DFT results

Formula  Space group  Method  Linear specific heat coefficient [mJ/(mol K²)]
CaY2SbPo2  P-3m1, no. 164  PBEsol with the coupling to phonons  4.61
La2Yb  Immm, no. 71  PBEsol with the coupling to phonons  26.16
BaTl3  P6_3/mmc, no. 194  PBEsol with the coupling to phonons  9.66
CrB-type HfAl  -  PBEsol with the coupling to phonons  3.73
LaPdTl  P-62m, no. 189  PBEsol with the coupling to phonons  10.22
barium digermanide  P-3m1, no. 164  PBEsol with the coupling to phonons  1.24
LaIn3Te4  Pm-3m, no. 221  PBEsol with the coupling to phonons  12.58
CaLaBe2Si2  P-3m1  PBEsol with the coupling to phonons  9.40